First-principles data

Within r²SCAN, the (112) face of VNiSi (vanadium nickel silicide) in Pnma is found to have a specific surface energy of 2.29 J/m^2. SrCaO2 in R-3m was studied in evGW0 from r²SCAN, where its minimum vertical QP gap in eigenvalue-only self-consistent GW with fixed W (evGW0) equals 6.47 eV. Within HSE, LiAsTeO6 in P321 is found to have a calculated min. direct gap of 3.78 eV and a calculated band gap including spin-orbit coupling of 3.70 eV. Within r²SCAN+rVV10, the (100) face of Cr2TiO8 (chromium titanium oxide) in P213 is found to have an EA (semi-local DFT) of 6.97 eV and an ionization potential (semilocal DFT) of 9.18 eV. the Ta-Mn-Al compound TaMnAl in Cmcm was studied in r²SCAN, where its total magnetic moment per atom equals 0.00 μB per atom. Mn2RuAg in P4/mmm was studied in r²SCAN, where its calculated band gap equals 0.00 eV. Within HSE, Na6Sn2(BO3)4(SO4) in Fd-3 is found to have a calculated band gap of 5.55 eV. Within HSE, Ca3CrN3 in Cmcm is found to have a calculated band gap of 1.64 eV. Within r²SCAN, the (10-1) face of Co2SiP in P21/m (non-spin-polarized) is found to have a workfunction of 5.19 eV. Within HSE06, as a correction to r²SCAN+rVV10, the (010) face of ordered Mg0.5Cd0.5GeN2 in Pc (against: water) is found to have a HSE06 ionization potential of 6.32 eV and an electron affinity (EA) from the HSE06 hybrid functional of 3.26 eV. Within HSE, WMoTeSe3 in Pm is found to have a total magnetic moment per atom of 0.00 μB per atom. Ca5TeSe4 in R-3m was studied in r²SCAN+rVV10, where its total magnetic moment per atom equals 0.00 μB per atom. the Ti-Ni compound Ti2Ni3 in Cmcm was studied in r²SCAN, where its volumetric mass density equals 7.16 g/cm³, its decomposition energy (negative if stable) equals 15 meV/atom, its cohesive energy of the solid equals 5.06 eV atom⁻¹ and its total density of states (TDOS) at EF equals 0.66 per eV per atom. Within r²SCAN+rVV10, against HSE06's band edges, a substitutional phosphorus impurity at the sulfur site (PS) in KYMgCdSeS3 in R3m is found to have a dopant acceptor level above the VBM of 0.80 eV and a depth of the deepest CTL from the closest band edge of 0.80 eV. Within r²SCAN, the (001) face of Mn3N (manganese nitride) in I4/mmm (remark: on the first side of (001), O next to Mn, H to Mn and N) is found to have a r2SCAN H2O(g) dissociative chemisorption barrier of 0.09 eV, an activation barrier Ea for H2O(ads) dissociation calculated with the r2SCAN functional of 0.47 eV and an energy of the H2O dissociation transition state with the r2SCAN functional of 0.09 eV. GaAlN2 in Pna21 was studied in r²SCAN+rVV10, where its volumetric mass density equals 4.78 g/cm³, its decomposition energy (negative if stable) equals 2 meV/atom and its cohesive energy of the solid equals 5.29 eV atom⁻¹. Within GGA-PBEsol, TbCrSi in P4/nmm is found to have an atomic volume of 18.0 Å³ per atom. Within HSE, Bi2Cd3I12 (bismuth cadmium iodide) in P-31m is found to have a calculated band gap of 3.17 eV. Li8Th3HfTe12 (lithium thorium hafnium telluride) in C2 was studied in r²SCAN, where its calculated band gap equals 1.42 eV. Within r²SCAN, Hf3PdSb7 in P21/m is found to have a bulk modulus K of 96 GPa. Within r²SCAN+rVV10, Rb4Ta5W10N20 (rubidium tantalum tungsten nitride) in Amm2 is found to have a G of 100 GPa and a Young's modulus of 261 GPa. Within r²SCAN, the (0001) face of Y3Ni2RhSb3 (yttrium nickel rhodium antimonide) in P3m1 (non-spin-polarized) is found to have a specific surface energy of 1.40 J/m^2. SmPS4 in I41/acd was studied in r²SCAN, where its enthalpy of formation equals -1.25 eV atom⁻¹. BiSn2Te4 (bismuth tin telluride) in R-3m was studied in RPBE (remark: on (0001)), where its potential of zero charge (RPBE) equals 0.15 V and its double-layer capacitance (RPBE) equals 13.8 μF/cm². Within the study of a defect (r²SCAN+rVV10, against HSE06's band edges), a hydrogen interstitial (H_i) in AgCu2VTe4 (silver copper vanadium telluride) in P-42m is found to have an E_f(defect) at EF = (EV + EC)/2 for the most favorable chemical potentials of 1.82 eV. Hg2AuAlS4 (mercury gold aluminum sulfide) in I-42m was studied in r²SCAN, where its atomic volume equals 23.3 Å³ per atom. Within r²SCAN, the (11-20) surface of YTh2 in P6/mmm is found to have a workfunction of 3.59 eV. Within band alignment (HSE06, as a correction to r²SCAN+rVV10), the (10-10) face of 2H-aluminum monophosphide (against: water) is found to have a band-edge margin for hydrogen production at pH 7 with the HSE06 hybrid functional of 0.56 eV, an OER driving force of photogenerated holes at pH 7 from HSE06 of 0.88 eV and a lower of the HER and OER driving forces at pH 7 for the most stable facet (HSE06) of 0.56 eV. Sr3Nb2O7 in I4/mmm was studied in r²SCAN, where its G equals 78 GPa and its Young's modulus equals 200 GPa. Within r²SCAN, the (10-11) face of NiCo3Sn6Te6 (nickel cobalt tin telluride) in R-3 (slab: large) is found to have a F adsorption energy (r2SCAN) of -0.93 eV. Pb2Sc9N6S2 in P-3m1 was studied in GGA-PBEsol, where its enthalpy of formation equals -1.77 eV atom⁻¹. The (10-10) surface of K2Ni2Si2O7 in P-31m was studied in r²SCAN, where its specific surface energy equals 0.63 J/m^2.